[r²SCAN] diamond-cubic Ge (Fd-3m), As on Ge's site next to P on Ge's site, at the measured lattice, charge 0, C3v symmetry, atom: the defect's P, with 3 Ge as neighbours: ωE (stiffest axis, all other atoms clamped) = 350 1/cm, Einstein-oscillator wavenumber ν̃_E for one atom vibrating along its second-stiffest axis in an otherwise rigid lattice = 350 1/cm, single-atom vibrational frequency in the softest direction with all other atoms frozen = 119 1/cm
[r²SCAN] HfZrO4 (Pc), Al on Hf's site next to C on O's site, polar orthorhombic phase, Hf and Zr in alternate (001) planes, charge 0, at a 3-fold site of O, C1 symmetry, atom: the defect's C, with 1 O, 1 Al and 1 Zr as neighbours: ωE (stiffest axis, all other atoms clamped) = 758 1/cm, Einstein-oscillator wavenumber ν̃_E for one atom vibrating along its second-stiffest axis in an otherwise rigid lattice = 589 1/cm, single-atom vibrational frequency in the softest direction with all other atoms frozen = 377 1/cm
[HSE06 at r2SCAN's lattice] 4H-carborundum, S-As pair (S_{C}–As_{Si}), 4H polytype, charge +1, C3v symmetry, atom: the defect's S, with 3 Si and 1 As as neighbours: ωE (stiffest axis, all other atoms clamped) = 425 1/cm
[r²SCAN] 2H-aluminium nitride, N-N pair (N_{i}–N_{i}), charge +2, Cs symmetry, atom: the other of the defect's two N, with 2 N and 1 Al as neighbours: ωE (stiffest axis, all other atoms clamped) = 1117 1/cm, Einstein-oscillator wavenumber ν̃_E for one atom vibrating along its second-stiffest axis in an otherwise rigid lattice = 984 1/cm, single-atom vibrational frequency in the softest direction with all other atoms frozen = 462 1/cm
[r²SCAN] diamond cubic Si (Fd-3m), S on Si's site next to Se on Si's site, charge 0, C3v symmetry, atom: the defect's S, with 3 Si as neighbours: ωE (stiffest axis, all other atoms clamped) = 277 1/cm, Einstein-oscillator wavenumber ν̃_E for one atom vibrating along its second-stiffest axis in an otherwise rigid lattice = 275 1/cm, single-atom vibrational frequency in the softest direction with all other atoms frozen = 191 1/cm, largest wavenumber from the one-atom partial Hessian (rest of the 64-site supercell frozen, one k-point) = 281 1/cm
[r²SCAN] zinc-blende InP (F-43m), Mg on In's site next to Si on In's site, charge 0, Cs symmetry, atom: the defect's Mg, with 4 P as neighbours (remark: further local modes may be missing): ωE (stiffest axis, all other atoms clamped) = 283 1/cm, Einstein-oscillator wavenumber ν̃_E for one atom vibrating along its second-stiffest axis in an otherwise rigid lattice = 270 1/cm, single-atom vibrational frequency in the softest direction with all other atoms frozen = 253 1/cm
[r²SCAN] ferroelectric orthorhombic hafnium(IV) oxide, Ta-C pair (Ta_{Hf}–C_{O}), charge +3, at a 3-fold site of O, C1 symmetry, atom: the defect's C, with 2 O, 1 Ta and 1 Hf as neighbours: ωE (stiffest axis, all other atoms clamped) = 905 1/cm, Einstein-oscillator wavenumber ν̃_E for one atom vibrating along its second-stiffest axis in an otherwise rigid lattice = 612 1/cm, single-atom vibrational frequency in the softest direction with all other atoms frozen = 536 1/cm
[r²SCAN] wurtzite ZnO (P63mc), Na on Zn's site next to S on O's site, charge +3, C1 but nearly Cs symmetry, atom: the defect's S, with 2 O, 1 Zn and 1 Na as neighbours (remark: further local modes may be missing): ωE (stiffest axis, all other atoms clamped) = 498 1/cm, Einstein-oscillator wavenumber ν̃_E for one atom vibrating along its second-stiffest axis in an otherwise rigid lattice = 468 1/cm, single-atom vibrational frequency in the softest direction with all other atoms frozen = 308 1/cm
[r²SCAN] cubic yttrium sesquioxide (Ia-3), O-Hf pair (O_{i}–Hf_{Y}), charge -1, C1 symmetry, atom: the defect's O, with 1 Hf, 3 Y and 6 O as neighbours: ωE (stiffest axis, all other atoms clamped) = 564 1/cm, Einstein-oscillator wavenumber ν̃_E for one atom vibrating along its second-stiffest axis in an otherwise rigid lattice = 503 1/cm, single-atom vibrational frequency in the softest direction with all other atoms frozen = 421 1/cm
[HSE06 at r2SCAN's lattice] c-boron nitride, O-C pair (O_{N}–C_{B}), charge +1, C3v symmetry, atom: the defect's C, with 3 N as neighbours: ωE (stiffest axis, all other atoms clamped) = 1046 1/cm
[r²SCAN] HfSiO4 (I41/amd), F on O's site next to Ti on Hf's site, charge 0, Cs symmetry, atom: the defect's F, with 1 Si and 1 Hf as neighbours: ωE (stiffest axis, all other atoms clamped) = 634 1/cm, Einstein-oscillator wavenumber ν̃_E for one atom vibrating along its second-stiffest axis in an otherwise rigid lattice = 300 1/cm, single-atom vibrational frequency in the softest direction with all other atoms frozen = 216 1/cm
[r²SCAN] carbon (Fd-3m), H-S pair (H_{i}–S_{C}), charge 0, Cs symmetry, atom: the defect's H, with 1 S as neighbours: ωE (stiffest axis, all other atoms clamped) = 3106 1/cm, Einstein-oscillator wavenumber ν̃_E for one atom vibrating along its second-stiffest axis in an otherwise rigid lattice = 1986 1/cm, single-atom vibrational frequency in the softest direction with all other atoms frozen = 1763 1/cm
[r²SCAN] zinc-blende GaSb (F-43m), vacancy of Sb next to interstitial H, charge +2, C3v symmetry, atom: the defect's H, with 1 Ga as neighbours: ωE (stiffest axis, all other atoms clamped) = 1728 1/cm, Einstein-oscillator wavenumber ν̃_E for one atom vibrating along its second-stiffest axis in an otherwise rigid lattice = 493 1/cm, single-atom vibrational frequency in the softest direction with all other atoms frozen = 484 1/cm
[r²SCAN] zinc-blende gallium monoarsenide, Si-N pair (Si_{Ga}–N_{As}), charge -1, Cs symmetry, atom: the defect's Si, with 1 N, 1 Ga and 2 As as neighbours: ωE (stiffest axis, all other atoms clamped) = 473 1/cm, Einstein-oscillator wavenumber ν̃_E for one atom vibrating along its second-stiffest axis in an otherwise rigid lattice = 290 1/cm, single-atom vibrational frequency in the softest direction with all other atoms frozen = 272 1/cm